Computed values

We ran ωB97M-V//ωB97X-D3(BJ) on the association complex formed by MoO₂Br₂ and Al(CH₃)₂Cl in the gas phase before they exchange ligands to yield MoO₂BrCl and Al(CH₃)₂Br (singlet) (remark: not checked against measurements) and found that its enthalpy relative to the separated reactants at 298 K is -71.9 kJ/mol.
We ran ωB97M-V//ωB97X-D3(BJ) on the reactant complex of the gas-phase insertion SiH2I2 + SiH2 → SiH2ISiH2I (singlet) (remark: not checked against measurements) and found that its enthalpy relative to the separated reactants at 298 K is -70.6 kJ/mol.
When the product complex (PC) for IrCl(CO)₃ + CH₃OH → Ir(CH₃O)(CO)₃ + HCl (protolysis, gas phase) (singlet) is calculated with PW6B95-D3(BJ)//ωB97X-D3(BJ) (remark: not checked against measurements), the enthalpy relative to the separated reactants at 298 K is 54.5 kJ/mol.
When the product complex for the gas-phase ligand-exchange reaction In(CH₃)₃ + BH₃ → InH(CH₃)₂ + BH₂CH₃ (singlet) is calculated with PBE0-D3(BJ)//ωB97X-D3(BJ) (remark: not checked against measurements), the enthalpy relative to the separated reactants at 298 K is -163.3 kJ/mol.